Calculated properties

PBEsol run on Zr4Co3NiSi4 (#121) (remark: doubtful: the smearing may have much effect on the result) finished: net moment = 0.2 μB per atom